Computed values

We ran DFT (r2SCAN) on CaAg2NpS4 (I-4m2) and found that its conduction-band density-of-states effective mass is 3.1 mₑ, its conduction-band effective DOS at 300 K is 1.4e+20 per cm³, its energy offset of the next same-spin conduction band is 0.03 eV, its separation between the spin-up and spin-down conduction band minima is 0.89 eV, its hole effective mass is 0.72 mₑ and its hole density-of-states effective mass is 1.7 mₑ.
When CsKAuF6 (Cm) is calculated with DFT (r2SCAN), the conduction-band density-of-states effective mass is 12 mₑ, the conduction-band effective DOS at 300 K is 1e+21 per cm³, the energy offset of the next same-spin conduction band is 0.07 eV, the hole density-of-states effective mass is 25 mₑ, the hole effective density of states (Nv) at 300 K is 3.1e+21 per cm³ and the E(VB) − E(VB−1) in the spin channel of the valence-band maximum is 1.26 eV.
When SiO2 (Cmcm) is calculated with DFT (r2SCAN), the conduction-band density-of-states effective mass is 0.64 mₑ, the conduction-band effective DOS at 300 K is 1.3e+19 per cm³, the ΔE to next CB is 1.64 eV, the hole effective mass is 2.0 mₑ, the hole density-of-states effective mass is 4.3 mₑ and the hole effective density of states (Nv) at 300 K is 2.3e+20 per cm³.
We ran r2SCAN+rVV10 on C6H6KNaO7 (P-1) and found that its conduction-band density-of-states effective mass is 9.0 mₑ, its conduction-band effective DOS at 300 K is 6.8e+20 per cm³, its ΔE to next CB is 0.07 eV, its hole effective mass is 3.3 mₑ, its hole density-of-states effective mass is 10 mₑ and its hole effective density of states (Nv) at 300 K is 8.4e+20 per cm³.
When Cs2Sn2Se3 (P-1) is calculated with r2SCAN+rVV10, the conduction-band density-of-states effective mass is 1.0 mₑ, the conduction-band effective DOS at 300 K is 2.6e+19 per cm³, the ΔE to next CB is 0.48 eV, the hole effective mass is 0.89 mₑ, the hole density-of-states effective mass is 2.0 mₑ and the hole effective density of states (Nv) at 300 K is 6.9e+19 per cm³.
When Y2InO4Br (Cmcm) is calculated with DFT (r2SCAN), the conduction-band density-of-states effective mass is 0.42 mₑ, the conduction-band effective DOS at 300 K is 6.8e+18 per cm³, the ΔE to next CB is 1.00 eV, the hole effective mass is 2.7 mₑ, the hole density-of-states effective mass is 5.2 mₑ and the hole effective density of states (Nv) at 300 K is 3e+20 per cm³.
We ran DFT (r2SCAN) on Li4AlAsO6 (C2) and found that its conduction-band density-of-states effective mass is 0.77 mₑ, its conduction-band effective DOS at 300 K is 1.7e+19 per cm³, its ΔE to next CB is 3.54 eV, its hole effective mass is 1.9 mₑ, its hole density-of-states effective mass is 2.3 mₑ and its hole effective density of states (Nv) at 300 K is 8.7e+19 per cm³.
We ran DFT (r2SCAN) on CaAgF6 (P-1) and found that its conduction-band density-of-states effective mass is 13 mₑ, its conduction-band effective DOS at 300 K is 1.2e+21 per cm³, its energy offset of the next same-spin conduction band is 0.00 eV, its hole effective mass is 1.7 mₑ, its hole density-of-states effective mass is 6.8 mₑ and its hole effective density of states (Nv) at 300 K is 4.5e+20 per cm³.
When GaAl2N3 (Cm) is calculated with DFT (r2SCAN), the conduction-band density-of-states effective mass is 0.28 mₑ, the conduction-band effective DOS at 300 K is 3.6e+18 per cm³, the ΔE to next CB is 1.73 eV, the hole effective mass is 2.0 mₑ, the hole density-of-states effective mass is 3.0 mₑ and the hole effective density of states (Nv) at 300 K is 1.3e+20 per cm³.
When barium nickel fluoride (Cmc21) is calculated with r2SCAN+U, the conduction-band density-of-states effective mass is 12 mₑ, the conduction-band effective DOS at 300 K is 9.8e+20 per cm³, the energy offset of the next same-spin conduction band is 0.00 eV, the hole effective mass is 10 mₑ, the hole density-of-states effective mass is 11 mₑ and the hole effective density of states (Nv) at 300 K is 9.7e+20 per cm³.
We ran r2SCAN+U on Cs3V4O8(TeO3)2Cl (Pnnm) and found that its conduction-band density-of-states effective mass is 11 mₑ, its conduction-band effective DOS at 300 K is 9e+20 per cm³, its energy offset of the next same-spin conduction band is 0.00 eV, its hole effective mass is 20 mₑ, its hole density-of-states effective mass is 17 mₑ and its hole effective density of states (Nv) at 300 K is 1.7e+21 per cm³.
When CaSe2O6 (P21/c) is calculated with DFT (r2SCAN), the conduction-band density-of-states effective mass is 4.1 mₑ, the conduction-band effective DOS at 300 K is 2.1e+20 per cm³, the ΔE to next CB is 0.00 eV, the hole effective mass is 3.6 mₑ, the hole density-of-states effective mass is 3.4 mₑ and the hole effective density of states (Nv) at 300 K is 1.6e+20 per cm³.
We ran DFT (r2SCAN) on AgBi2RhO6 (R3) and found that its conduction-band density-of-states effective mass is 2.1 mₑ, its conduction-band effective DOS at 300 K is 7.5e+19 per cm³, its ΔE to next CB is 1.92 eV, its hole effective mass is 1.7 mₑ, its hole density-of-states effective mass is 5.1 mₑ and its hole effective density of states (Nv) at 300 K is 2.9e+20 per cm³.
When LiTl2AsBr6 (R-3) is calculated with r2SCAN+rVV10, the conduction-band density-of-states effective mass is 1.8 mₑ, the conduction-band effective DOS at 300 K is 5.9e+19 per cm³, the ΔE to next CB is 0.59 eV, the hole effective mass is 2.1 mₑ, the hole density-of-states effective mass is 5.7 mₑ and the hole effective density of states (Nv) at 300 K is 3.4e+20 per cm³.
When Tl3BiPu2S6 (C2/m) is calculated with r2SCAN+rVV10, the conduction-band density-of-states effective mass is 7.3 mₑ, the conduction-band effective DOS at 300 K is 4.9e+20 per cm³, the energy offset of the next same-spin conduction band is 0.03 eV, the hole effective mass is 19 mₑ, the hole density-of-states effective mass is 9.8 mₑ and the hole effective density of states (Nv) at 300 K is 7.7e+20 per cm³.
We ran DFT (r2SCAN) on KTlF2 (P21/m) and found that its conduction-band density-of-states effective mass is 1.3 mₑ, its conduction-band effective DOS at 300 K is 3.7e+19 per cm³, its ΔE to next CB is 0.30 eV, its hole effective mass is 0.92 mₑ, its hole density-of-states effective mass is 1.9 mₑ and its hole effective density of states (Nv) at 300 K is 6.6e+19 per cm³.
When C6H2ClLi2N9 (P1) is calculated with r2SCAN+rVV10, the conduction-band density-of-states effective mass is 3.4 mₑ, the conduction-band effective DOS at 300 K is 1.6e+20 per cm³, the ΔE to next CB is 0.09 eV, the hole effective mass is 5.8 mₑ, the hole density-of-states effective mass is 7.4 mₑ and the hole effective density of states (Nv) at 300 K is 5e+20 per cm³.
We ran DFT (r2SCAN) on Ba(NH3)(BH4)2 (Pnma) and found that its conduction-band density-of-states effective mass is 3.9 mₑ, its conduction-band effective DOS at 300 K is 1.9e+20 per cm³, its ΔE to next CB is 0.00 eV, its hole effective mass is 7.7 mₑ, its hole density-of-states effective mass is 13 mₑ and its hole effective density of states (Nv) at 300 K is 1.2e+21 per cm³.
When Pb2TeO5 (C2/c) is calculated with DFT (r2SCAN), the conduction-band density-of-states effective mass is 0.79 mₑ, the conduction-band effective DOS at 300 K is 1.7e+19 per cm³, the ΔE to next CB is 0.43 eV, the hole effective mass is 1.6 mₑ, the hole density-of-states effective mass is 3.1 mₑ and the hole effective density of states (Nv) at 300 K is 1.4e+20 per cm³.
We ran DFT (r2SCAN) on CsCaVO4 (P21/m) and found that its conduction-band density-of-states effective mass is 6.7 mₑ, its conduction-band effective DOS at 300 K is 4.4e+20 per cm³, its ΔE to next CB is 0.00 eV, its hole effective mass is 16 mₑ, its hole density-of-states effective mass is 15 mₑ and its hole effective density of states (Nv) at 300 K is 1.4e+21 per cm³.
We ran r2SCAN+rVV10 on KBaAuS2 (P2/c) and found that its conduction-band density-of-states effective mass is 0.67 mₑ, its conduction-band effective DOS at 300 K is 1.4e+19 per cm³, its ΔE to next CB is 0.47 eV, its hole effective mass is 1.4 mₑ, its hole density-of-states effective mass is 2.7 mₑ and its hole effective density of states (Nv) at 300 K is 1.1e+20 per cm³.
When RbCa(NH2)3 (C2/c) is calculated with DFT (r2SCAN), the conduction-band density-of-states effective mass is 0.47 mₑ, the conduction-band effective DOS at 300 K is 8.2e+18 per cm³, the ΔE to next CB is 2.30 eV, the hole effective mass is 2.3 mₑ, the hole density-of-states effective mass is 3.2 mₑ and the hole effective density of states (Nv) at 300 K is 1.5e+20 per cm³.
We ran DFT (r2SCAN) on VS (Cmcm) and found that its conduction-band density-of-states effective mass is 5.6 mₑ, its conduction-band effective DOS at 300 K is 3.3e+20 per cm³, its energy offset of the next same-spin conduction band is 0.00 eV, its hole effective mass is 3.6 mₑ, its hole density-of-states effective mass is 8.6 mₑ and its hole effective density of states (Nv) at 300 K is 6.3e+20 per cm³.
We ran DFT (r2SCAN) on TlH2PO3Se (Cm) and found that its conduction-band density-of-states effective mass is 1.1 mₑ, its conduction-band effective DOS at 300 K is 2.8e+19 per cm³, its ΔE to next CB is 1.26 eV, its hole effective mass is 1.2 mₑ, its hole density-of-states effective mass is 3.7 mₑ and its hole effective density of states (Nv) at 300 K is 1.8e+20 per cm³.
We ran DFT (r2SCAN) on SrCu2O3 (Cmmm) and found that its conduction-band density-of-states effective mass is 12 mₑ, its conduction-band effective DOS at 300 K is 1e+21 per cm³, its energy offset of the next same-spin conduction band is 0.00 eV, its hole effective mass is 1.3 mₑ, its hole density-of-states effective mass is 7.4 mₑ and its hole effective density of states (Nv) at 300 K is 5.1e+20 per cm³.
When Ge4SeS3 (Pm) is calculated with r2SCAN+rVV10, the conduction-band density-of-states effective mass is 0.92 mₑ, the conduction-band effective DOS at 300 K is 2.2e+19 per cm³, the ΔE to next CB is 0.18 eV, the hole effective mass is 0.42 mₑ, the hole density-of-states effective mass is 1.1 mₑ and the hole effective density of states (Nv) at 300 K is 2.8e+19 per cm³.
When Cs3TcH8 (I-42m) is calculated with DFT (r2SCAN), the conduction-band density-of-states effective mass is 2.0 mₑ, the conduction-band effective DOS at 300 K is 7.3e+19 per cm³, the ΔE to next CB is 0.22 eV, the hole effective mass is 16 mₑ, the hole density-of-states effective mass is 11 mₑ and the hole effective density of states (Nv) at 300 K is 9e+20 per cm³.
We ran r2SCAN+rVV10 on C6H4O2N2 (P-1) and found that its conduction-band density-of-states effective mass is 3.2 mₑ, its conduction-band effective DOS at 300 K is 1.4e+20 per cm³, its ΔE to next CB is 0.18 eV, its hole effective mass is 12 mₑ, its hole density-of-states effective mass is 12 mₑ and its hole effective density of states (Nv) at 300 K is 1.1e+21 per cm³.
We ran DFT (r2SCAN) on K2Sb4O11 (C2/m) and found that its conduction-band density-of-states effective mass is 0.40 mₑ, its conduction-band effective DOS at 300 K is 6.4e+18 per cm³, its ΔE to next CB is 1.55 eV, its hole effective mass is 11 mₑ, its hole density-of-states effective mass is 14 mₑ and its hole effective density of states (Nv) at 300 K is 1.3e+21 per cm³.
When Ag2Ta2(P2O7)3 (P63/m) is calculated with DFT (r2SCAN), the conduction-band density-of-states effective mass is 1.9 mₑ, the conduction-band effective DOS at 300 K is 6.5e+19 per cm³, the ΔE to next CB is 0.00 eV, the hole density-of-states effective mass is 42 mₑ, the hole effective density of states (Nv) at 300 K is 6.8e+21 per cm³ and the energy separation ΔE to the next valence band is 0.00 eV.
We ran DFT (r2SCAN) on potassium dawsonite (KAl(CO3)(OH)2) and found that its conduction-band density-of-states effective mass is 0.62 mₑ, its conduction-band effective DOS at 300 K is 1.2e+19 per cm³, its ΔE to next CB is 0.52 eV, its hole effective mass is 5.0 mₑ, its hole density-of-states effective mass is 4.7 mₑ and its hole effective density of states (Nv) at 300 K is 2.5e+20 per cm³.
We ran DFT (r2SCAN) on PaNbO5 (P2221) and found that its conduction-band density-of-states effective mass is 3.6 mₑ, its conduction-band effective DOS at 300 K is 1.7e+20 per cm³, its ΔE to next CB is 0.33 eV, its hole effective mass is 2.0 mₑ, its hole density-of-states effective mass is 3.1 mₑ and its hole effective density of states (Nv) at 300 K is 1.4e+20 per cm³.